Gd2HfO5 (Cmcm), (100) surface, ending in Gd2HfO5 over Gd2HfO5, from the bulk band edges by HSE06 -> conduction band minimum below the vacuum level 0.68 eV
BPS4(001) surface (I222, #23), terminated by 2 S, with BP beneath, from the bulk band edges by r2SCAN+rVV10 -> conduction band minimum below the vacuum level 3.86 eV
sillimanite-type LiZn(SO4)F(101) surface, terminated by half a plane of Li, with F beneath, from the bulk band edges by r2SCAN -> conduction band minimum below the vacuum level 1.44 eV
BaBi2Nb2O9 (I4/mmm), (102) surface, ending in NbO3 over Bi, from the bulk band edges by r2SCAN -> conduction band minimum below the vacuum level 2.74 eV
K2NiF4-type Ca2GeO4(110) surface, terminated by half a plane of O, with Ca2GeO2 beneath, from the bulk band edges by HSE06 -> conduction band minimum below the vacuum level 2.16 eV
double perovskite NiMnSc2O6(111) surface, terminated by 3 O, with 2 O beneath, from the bulk band edges by r2SCAN+U -> conduction band minimum below the vacuum level 4.59 eV
C18H10N4O4Zn(01-1) surface (P-1, #2), terminated by H (out of OH), with H (out of ZnCH), C, C, H, half a plane of C, N, ZnC (out of ZnCH), C, O (out of OH) and N beneath, from the bulk band edges by HSE06 -> conduction band minimum below the vacuum level 2.86 eV
Cu2Al2SeS3 (C2), (110) surface, ending in Se over Al, from the bulk band edges by HSE06 -> conduction band minimum below the vacuum level 3.38 eV
InSbSe3(001) surface (Pnma, #62), Se-terminated, with Sb beneath, from the bulk band edges by r2SCAN+rVV10 -> conduction band minimum below the vacuum level 4.55 eV
trigonal K2GeF6(0001) surface, K-terminated, with 3 F beneath, from the bulk band edges by HSE06 -> conduction band minimum below the vacuum level 0.78 eV
Cu3NbSeS3 (R3m), (11-20) surface, ending in half a plane of Cu2S2 over CuNbSeS, from the bulk band edges by r2SCAN -> conduction band minimum below the vacuum level 3.20 eV
Pb4Zr3TiO12(010) surface (Pm, #6), terminated by half a plane of O, with PbZrO beneath, from the bulk band edges by HSE06 -> conduction band minimum below the vacuum level 2.92 eV
AgBiCu2F8(112) surface (I422, #97), F-terminated, with F, F, F and AgBiCu2 beneath, from the bulk band edges by HSE06 -> conduction band minimum below the vacuum level 3.95 eV
AgSnO(PO4) (C2/c, #15), (100) slab, O-terminated, with O and AgSnOP beneath, from the bulk band edges by r2SCAN -> conduction band minimum below the vacuum level 4.33 eV
NaCaIrH6 (F-43m), (110) surface, ending in 2 H over NaCaIrH2, from the bulk band edges by HSE06 -> conduction band minimum below the vacuum level 2.23 eV
K2HfF6 (Fm-3m), (110) surface, ending in 2 F over K2HfF2, from the bulk band edges by HSE06 -> conduction band minimum below the vacuum level 1.13 eV
SrHf4(AsO4)6(0001) surface (R-3, #148), Hf-terminated, with 3 O beneath, from the bulk band edges by r2SCAN -> conduction band minimum below the vacuum level 2.77 eV
Ca2SnSe3(103) surface (Immm, #71), Ca2SnSe3-terminated, with Ca2SnSe3 beneath, from the bulk band edges by r2SCAN+rVV10 -> conduction band minimum below the vacuum level 2.53 eV
Pd(SO4)2(010) surface (C2/m, #12), terminated by 2 O, with PdS2O4 beneath, from the bulk band edges by r2SCAN+rVV10 -> conduction band minimum below the vacuum level 6.88 eV
Cs4TlSbCl12(110) surface (I41/amd, #141), terminated by half a plane of Cl, with 2 Cl, 2 Cs, TlSbCl4, 2 Cs, 2 Cl and 4 Cl beneath, from the bulk band edges by r2SCAN+rVV10 -> conduction band minimum below the vacuum level 5.87 eV
SmTiO3Cl(010) surface (C2/m, #12), SmTiO3Cl-terminated, with SmTiO3Cl beneath, from the bulk band edges by HSE06 (remark: 4f levels left out) -> conduction band minimum below the vacuum level 2.65 eV
Sr2P2S6(100) surface (P21/c, #14), S-terminated, with S and Sr beneath, from the bulk band edges by r2SCAN -> conduction band minimum below the vacuum level 2.51 eV
CuAlSeS(110) surface (I212121, #24), CuAlS2-terminated, with CuAlSe2 beneath, from the bulk band edges by HSE06 -> conduction band minimum below the vacuum level 3.54 eV
Ba2InRuO6(100) surface (Fm-3m, #225), InRuO4-terminated, with O beneath, from the bulk band edges by r2SCAN -> conduction band minimum below the vacuum level 4.22 eV
ordered GeSe0.75S0.25(-112) surface (P-1, #2), terminated by 2 Se, with Se beneath, from the bulk band edges by r2SCAN+rVV10 -> conduction band minimum below the vacuum level 4.20 eV
PtGeSe(100) surface (Pca21, #29), GeSe-terminated, with Pt beneath, from the bulk band edges by r2SCAN -> conduction band minimum below the vacuum level 4.96 eV
Ca3Fe4V6O24(001) surface (P-1, #2), FeO2-terminated, with V beneath, from the bulk band edges by HSE06 -> conduction band minimum below the vacuum level 4.60 eV
AgVP2O7(100) surface (P21/c, #14), O-terminated, with O and P beneath, from the bulk band edges by HSE06 -> conduction band minimum below the vacuum level 4.03 eV
Ca2Bi2O2S3 (C2/m), (20-1) surface, ending in S over Bi, from the bulk band edges by r2SCAN -> conduction band minimum below the vacuum level 3.06 eV
HfGeO4(101) surface (I41/a, #88), HfO-terminated, with O beneath, from the bulk band edges by HSE06 -> conduction band minimum below the vacuum level 1.48 eV
Mn2VSbO6(10-1) surface (P21/c, #14), terminated by half a plane of O, with half a plane of O and O beneath, from the bulk band edges by r2SCAN+U -> conduction band minimum below the vacuum level 4.55 eV
Rb8ZrMo6O24(11-1) surface (C2/m, #12), terminated by half a plane of O, with O beneath, from the bulk band edges by r2SCAN -> conduction band minimum below the vacuum level 1.76 eV